First-principles data

1. Si on Ga's site with added H near the interface of pseudomorphic Al0.25Ga0.75N on GaN(0001), at a depth of 3.6 Å in GaN, measured from interface 1 between its Ga face (0001) and Al0.25Ga0.75N: HSE06 hybrid DFT (remark: one site in one model; the passivant doesn't stay bonded at the defect; not checked against measurements) energy released on binding a free H atom, with the defect in charge state +1 both before and after -0.79 eV, energy released on binding a free H atom when EF lies at the top of the GaN valence band 2.66 eV, H binding energy relative to the gas-phase atom (positive when bound, EF midway between the VBM and CBM of GaN) 1.06 eV
2. an O vacancy with added H near the interface of amorphous HfO2 on amorphous Al2O3, 0.9 Å into the amorphous HfO2 from interface 1: r2SCAN meta-GGA (remark: one site in one model; not checked against measurements) energy released on binding a free H atom, with the defect in charge state 0 both before and after 2.39 eV
3. W on Ga's site with added H near the interface of amorphous SiO2 on β-Ga2O3(-201), 2.6 Å into β-Ga2O3 from interface 1: HISS (remark: one site in one model; not checked against measurements) energy released on binding a free H atom, with the defect in charge state +3 both before and after 3.25 eV, energy released on binding a free H atom, with the defect in charge state +2 both before and after 2.29 eV, binding energy (positive if bound) relative to a free H atom (Fermi level at the VBM of β-Ga2O3) 4.96 eV, binding energy (positive if bound) relative to a free H atom (Fermi level at mid-gap of β-Ga2O3) 2.64 eV
4. C_O with an additional H near the a-SiO2/a-InGaZnO4 interface, model 2, 1.9 Å into the a-InGaZnO4 from interface 1: r2SCAN meta-GGA (remark: one site in one model; includes a wider rearrangement of the stack; an unsure charge correction; the passivant doesn't stay bonded at the defect; its depth differs with its charge; not checked against measurements) Eb(H) at EF = EV of a-InGaZnO4 (vs. free H atom, Eb > 0 means bound) 4.57 eV, H binding energy with EF at midgap of a-InGaZnO4 (free-atom reference, positive = bound) 3.81 eV, Eb(H) at EF = EC of a-InGaZnO4 (vs. free H atom, Eb > 0 means bound) 3.06 eV
5. P on Si's site with added H near the interface of Si4O5N2 on Si(001), 7.7 Å into the Si from interface 1: HISS (remark: one site in one model; its depth differs with its charge; not checked against measurements) energy released on binding a free H atom, with the defect in charge state +1 both before and after 0.64 eV, binding energy Eb with respect to a free H atom (EF at the Si VBM, Eb > 0 if bound) 1.28 eV
6. Si dangling bond (backed by three O) with added H near the interface of SiO2 on Si0.5Ge0.5(001) strained to Si, 3.2 Å into the a-SiO2 from interface 2: HISS (remark: one site in one model; a lower structure may be missing; the same calculation in HSE06 missed its lab check) energy released on binding a free H atom, with the defect in charge state 0 both before and after 4.31 eV, energy released on binding a free H atom when EF lies at the top of the Si0.5Ge0.5 valence band 4.31 eV, H binding energy relative to the gas-phase atom (positive when bound, EF midway between the VBM and CBM of Si0.5Ge0.5) 4.31 eV, BE w.r.t. free H atom (positive = bound, EF at Si0.5Ge0.5 CB edge) 4.31 eV